With DFT (PBEsol), we obtain for NiSrBaSbO6 (No. 216) (+2% biaxial strain parallel to (001)) a volume of 13 Å³ per atom.
With PET-MAD-S 1.6 (machine-learned potential), we obtain for Ba2Au6In (Fm-3m) a volume of 25 Å³ per atom.
Calculations on AuNaCaGeS4 (No. 5) with DFT (r2SCAN) yield a volume of 23 Å³ per atom.
With DFT (r2SCAN), we obtain for Ge2MoTe4 (No. 12) a volume of 29 Å³ per atom.